Calculated properties

| Compound | Case | Functional | Remark | Result |
|---|---|---|---|---|
| clean m-HfO2(-111) | N atom (bonded to 2 C and Ta, and to Hf of the surface; one of 2 alike) of intact adsorbed Ta(NMe2)5, surface coverage 0.76 nm⁻² | r²SCAN ΔSCF on r²SCAN+rVV10 geometries | not checked against measurements; partly dissociated, with a bond stretched by over 18% | ΔBE(N 1s) referenced to N with 2 C neighbors and one Ta neighbor in gaseous Ta(NMe2)5, 5-atom average -0.06 eV; initial-state contribution to the N 1s core-level binding-energy shift relative to N bonded to 2 C and Ta in gaseous Ta(NMe2)5, averaged over 5 such atoms 0.93 eV; ΔBE_FS(N 1s) vs. N bonded to 2 C and Ta in gas-phase Ta(N(CH3)2)5, averaged over 5 such atoms -0.99 eV |
| amorphous oxide with a metal composition of In:Ga:Zn = 3:1:2 | O atom (bonded to 2 In and 1 Ga; 2.68 Å from the defect) at an O vacancy with one H 2.0 Å away (charge -1; as H on metal; the missing O was bonded to 3 In; the metals nearest to the vacant site are In at 1.7 Å, In at 1.7 Å, In at 2.2 Å, Ga at 3.6 Å and Ga at 3.6 Å) | r2SCAN meta-GGA | not checked against measurements; a learned potential made the glass; metals trap two of the electrons, and in HSE06 such forms are almost never as stable as charge +1; without the cell's charged background, about 0.2 eV higher per unit of positive charge; with the core hole its sign may differ | O 1s BE shift (initial state only) vs. mean O BE of the defect-free film -0.42 eV; O 1s binding energy shift without final-state effects, relative to the same atom in the absence of the defect -0.30 eV |
| O vacancy with 2 N in place of 2 O beside it near the interface of orthorhombic HfO2(100) on amorphous SiO2 | at a depth of 0.7 Å in orthorhombic HfO2, measured from interface 1 | HSE06 hybrid DFT | one site in one model; the defect moves or rebonds away from this site; this method missed its lab check | Fermi contact coupling of 177Hf at the atom carrying the most spin, charge state -1 187.3 MHz |
| adsorbate-free Cu(111) | Cl atom (bonded to W, and to 2 Cu of the surface; one of 2 alike) of intact adsorbed WCl5, surface coverage 1.14 nm⁻² | r²SCAN ΔSCF on r²SCAN+rVV10 geometries | not checked against measurements; may be in another magnetic state | BE(Cl 2p3/2) + Φ(adsorbate-free surface) − BE(Cl 2p3/2, Cl bonded to H in HCl gas) -4.71 eV; Cl 2p3/2 BE shift, initial-state part (adsorbate-free surface WF added, reference: Cl bonded to H in gas-phase HCl) 0.50 eV; electronic relaxation part of the work-function-corrected chlorine 2p3/2 XPS shift vs. Cl attached to H in HCl vapour (Φ of the adsorbate-free surface added) -5.21 eV |